We ran optB88-vdW on Ca2 Pt1 Rh3 [R-3m] (P = 7.5 GPa) and found that its density of states within about 0.2 eV of the Fermi energy is 0.759 states/eV per atom.